Simulation summary

orthorhombic Mg2PaPuO8 (Cmmm)
functional: r²SCAN
V/N: 12.6 Å3/atom

Ti6VO12 (P-1)
functional: r2SCAN+U
elastic tensor component C44: 81.8 GPa
elastic tensor component C55: 103 GPa
elastic tensor component C66: 115 GPa
elastic tensor component C14: -5.8 GPa
elastic tensor component C15: -4.8 GPa
elastic tensor component C16: 8.2 GPa

orthorhombic Ba2ThS4 (Pbam)
functional: r2SCAN+rVV10 shifted to the HSE06 gap
refractive index extrapolated to infinite wavelength: 2.23
high-frequency relative permittivity: 4.97
RI at 589 nm: 2.33
optical anisotropy Δn in the long-wavelength limit: 0.043
refractive-index anisotropy at 589 nm: 0.054
Abbe number: 17

tetragonal Sr2PdAu4Ga3 (P-4m2)
functional: r²SCAN
spectral reflectance R(λ) at 450 nm: 61 %
spectral reflectance R(λ) at 550 nm: 64 %
spectral reflectance R(λ) at 633 nm: 65 %
spectral reflectance R(λ) at 650 nm: 66 %